Task: estimate the r2SCAN with HSE06's shift result for a-As$_{0.5}$Sb$_{0.05}$Te$_{0.45}$ (remark: a learned potential made the glass).
Answer: optical constant n at 1550 nm 4.619

Task: estimate the r2SCAN with HSE06's shift result for a-Sb$_{0.05}$Te$_{0.56}$S$_{0.39}$ (remark: a learned potential made the glass).
Answer: optical constant n at 1550 nm 4.164

Q: What does r2SCAN with HSE06's shift give for amorphous Sb49Se51 (remark: a learned potential made the glass; this method failed a lab check: Tauc gap, between like materials)?
A: The calculated optical gap E$_{opt}$ from Tauc extrapolation is 0.923 eV.

Q: What does DFT (r2SCAN) give for amorphous Si42Y36Al22 oxide (remark: a learned potential made the glass)?
A: The calculated gap with tail states is 4.57 eV.

Task: estimate the r2SCAN+rVV10 result for a-Ta$_{0.34}$Bi$_{0.25}$Ti$_{0.25}$Zr$_{0.16}$O$_{2.04}$ (remark: a learned potential made the glass).
Answer: mass density (ρ) 7.095 g/cm³, Young's modulus 99.8 GPa, avg. CN of cations 5.93, mean bond length ⟨d⟩ 2.093 angstrom and energy of formation from the elements -2.87 eV per atom

Q: What does r2SCAN+D3 give for amorphous Ge32Ga14S54 (remark: a learned potential made the glass)?
A: The form. energy is -0.370 eV per atom.

Q: What does r2SCAN with HSE06's shift give for a-Si$_{0.45}$Y$_{0.35}$B$_{0.2}$O$_{1.72}$ (remark: a learned potential made the glass)?
A: The calculated optical gap E$_{opt}$ from Tauc extrapolation is 6.49 eV and the optical constant n at 633 nm is 1.704.

Task: estimate the r2SCAN with HSE06's shift result for amorphous Al54B46 oxide (remark: a learned potential made the glass).
Answer: calculated optical gap E$_{opt}$ from Tauc extrapolation 6.49 eV and optical constant n at 633 nm 1.570